a shorted capacitor of wurtzite Al0.67Sc0.33N (0001) between Al(111) electrodes, 8 cation planes thick, ordered alloy with zigzag chains of the rarer cation, fcc Al strained to fit the film, abrupt single-domain model, with 1/3 F added for each outermost cation at its top interface by PBEsol with a finer k-mesh on r²SCAN+rVV10 geometries (remark: not checked against measurements; an electrode reconstructed) => energy of the up-polarized state relative to the down-polarized state -0.28 J/m2
a shorted capacitor of polar (Pca21) Hf0.5Zr0.5O2 (001) between Ti-ended TiN(111) electrodes, 8 cation planes thick, ordered alloy, rock-salt TiN strained to fit the film, abrupt single-domain model, polarization counted from cubic fluorite, with 1/2 F added for each outermost cation at its top interface by r²SCAN+rVV10 (remark: not checked against measurements) => energy of the up-polarized state relative to the down-polarized state -0.14 J/m2, V$_{top}$ for equally stable P↑ and P↓ states (first order) 0.13 V